amorphous InGaZnO₄ generated with a cooling rate of 270 K/ps, H atom (of a hydroxyl; nearest O at 1.027 and 1.53 Å; its O has Zn at 2.09 Å (which has 4 O), In at 2.18 Å (5 O), In at 2.23 Å (5 O)) at interstitial H (charge +1; as a hydroxyl; nearest metals In at 2.4 Å, In at 2.6 Å, Zn at 2.8 Å, Zn at 2.8 Å and Ga at 2.8 Å) by HSE06 on r2SCAN geometries (remark: such values missed their lab check, which had only other elements; a learned potential made the glass) -> ²H NMR quadrupolar coupling parameter C_Q 0.141 MHz, electric field gradient asymmetry parameter 0.09
amorphous SiO2 with 4.1 OH per nm², C atom (in C11H24N3Zr; bonded to H, 2 C and Zr; one of 5 alike) of reacted ZrCp(NMe2)3 (turned into C11H24N3Zr (with H from the slab, on O)), coverage 0.69 per nm² by HSE06 ΔSCF on r2SCAN+rVV10 geometries (remark: its lab check passed, but had no case like this; one small patch, and a learned potential made the glass; the surface is metastable, as it has a lower form; other products may be lower) -> BE(C 1s) relative to E_vac of the surface prior to adsorption (single-line experimental calibration) 289.84 eV
H₂O* → OH* + H* on Ru(0001) precovered with 11.8 O/nm², 1.02 nm² of surface per periodic cell by harmonic transition-state theory on optB88-vdW//rev-vdW-DF2 (remark: the same calculation in rev-vdW-DF2 missed its lab check on clean surfaces' barriers) -> log10 of the reverse rate constant in s⁻¹ at 300 °C, per site at unit coverages 9.4, decadic logarithm of the reactive sticking coefficient at 300 °C in the absence of blocking by the layer -5.9
O vacancy near the amorphous HfO₂/amorphous InGa₃Zn₂O₈ interface, 5.8 Å into the amorphous HfO2 from interface 1, total charge +2, reaction: H in the O vacancy + H on a nearby anion → the vacancy + H2 by r2SCAN (remark: one path at one site in one model; not checked against measurements) -> forward barrier height 0.61 eV, barrier height for the reverse reaction 0.37 eV, reaction energy ΔE_r (E_FS − E_IS) 0.24 eV
clean copper (111) surface, tricarbonyl(trimethylenemethane)ruthenium adsorbed on a full inhibitor layer of diethyl sulfide (bound by Et2S → C4H9S* + ½ H2; 2.7 per nm²), cell footprint 1.48 nm² by r2SCAN+rVV10 -> closest Ru···H contact, Ru of the molecule to H of an inhibitor 3.31 Å, height of the precursor's Ru relative to the undisturbed layer's topmost non-H atom 3.4 Å, q_Bader of the adsorbed molecule -0.02 e
2H-tungsten disulphide, arsenic interstitial, atoms exchanged with reservoirs of the pure elements by HSE06 (remark: a lower state may be missing; not checked against measurements) -> ΔH_f (E_F = E_VBM + E_g/2) 4.82 eV, thermodynamically stable charge state at E_F = E_VBM + E_g/2 -1 e, charge-state +2 formation energy (E_F at the VB maximum) 4.44 eV, charge-state +1 formation energy (E_F at the VB maximum) 4.74 eV, charge-state -1 formation energy (E_F at the VB maximum) 5.61 eV
nitrogen incorporated in place of oxygen in an amorphous oxide of In, Ga and Zn in the atomic ratio 1:4:1, on a threefold O site with Ga neighbors at 1.88, 1.89 and 2.00 Å in the pristine host, Fermi energy at the conduction band edge, with respect to ½N₂ and ½O₂ by r2SCAN (remark: a learned potential made the glass; not checked against measurements, and a related check on crystals missed; one site in one model; may include the glass's own relaxation; includes a lasting rearrangement of the glass) -> E^f (q = +1) 6.12 eV
dicobalt hexacarbonyl tert-butylacetylene adsorbed on bare AlN(10-10), coverage 0.59 per nm², reacted: 2 of its C on 1 N, 4 of its O on 1 Al, 1 of its Co on 1 Al, rearranged, and in the adsorbate 1 C-C and 1 Co-C bonds formed by HSE06-D3//r2SCAN+rVV10 (remark: not checked against measurements; other products may be lower) -> adsorption energy with surface reaction, referenced to the gas-phase molecule (exothermic negative) -6.82 eV
initially bare Ir(111), after adsorbing 11.8 F per nm², removal of one surface atom as IrF(g), 0.76 nm² cell by r2SCAN+rVV10 (remark: not checked against measurements; an upper bound) -> energy of removal at the most favourable site found, using surface ligands where any are needed 7.64 eV
a-SiCN:H with 39 at.% H (modeled as Si₃₆N₂₂C₂₈H₅₄), reaction Si-C + NH3 → Si-NH2 + H-C of one molecule with one Si-C bond, one typical scissile bond of 1.85 Å, first coordination shell of the attacked Si: 1 H, 1 N, 2 C, of the leaving C: 1 H, 3 Si at 106°, 110° and 116° from the bond by r2SCAN on r2SCAN+rVV10 geometries (remark: the same calculation in r2SCAN+rVV10 missed its lab check on reaction energies; the glass is a bond-switching model) -> ΔE_r with respect to the isolated gas molecule and the empty glass host (exothermic if < 0) 1.33 eV
gas-phase dissociation SnEtCl2⁺ → SnCl2⁺ + C2H5 by ωB97M-V//ωB97X-D3(BJ) (remark: not checked against measurements) -> D(0 K) 3.14 eV
beta-brass (CuZn) by r2SCAN+SOC (remark: not checked against measurements) -> A_FS (sum of spin-up and spin-down) 42.9 Å⁻², v_F (Fermi-surface average) 14.2 ×10⁵ m/s, N(E_F) 0.235 states/(eV atom)